DFT results

Q: What does HSE give for Th2NPO (space group P3m1)?
A: The calculated bandgap energy is 1.99 eV.

Task: estimate the GGA-PBEsol result for In3Ga3As4Sb2 (space group P3m1).
Answer: formation energy -0.15 eV atom⁻¹

Task: estimate the HISS result for Ti2Rh (space group I4/mmm) (-2.4% biaxial strain in the (001) plane).
Answer: lowest q = 0 optical phonon frequency ν_opt (minus sign if imaginary) 187.7 cm⁻¹

Q: What does r²SCAN give for Au₂S₃Si (space group Cc) (remark: without LO-TO splitting)?
A: The highest optical phonon frequency at Γ is 579 cm⁻¹.